First-principles data

Compound, System, Method, Remark, Result
one added water molecule (whole or as two hydroxyls) in amorphous InGaZnO4, "at a site beside a void where it rests at charge 0 as two hydroxyls, with O bonded to Zn at 2.01 Å, Zn at 2.06 Å, In at 2.20 Å, and O bonded to Ga at 2.02 Å, In at 2.12 Å, Fermi level at the conduction band minimum, against water vapour", DD-PBE0, "a learned potential made the glass; not checked against measurements, and a related check on crystals missed; without dispersion; one site in one model", charged-state formation energy (q = 0) -0.82 eV
adsorbed RuO on Ru(0001), -, rev-vdW-DF2, this method missed its lab check, formation energy w.r.t. Ru(s) + H₂O(g) + H₂(g) 1.22 eV
adsorbed SiN(CH₃)₂ on Mo(321), -, rev-vdW-DF2, this method missed its lab check, formation energy w.r.t. CH₄(g) + NH₃(g) + SiH₄(g) + H₂(g) -0.95 eV
cyclic adsorbate cyclo[CH₂CHCHCHCH₂CHCHCH] on a Rh(111) slab, -, optB88-vdW//rev-vdW-DF2, the same calculation in rev-vdW-DF2 missed its lab check, ΔEf [CH₄(g)/H₂(g) reference] 6.20 eV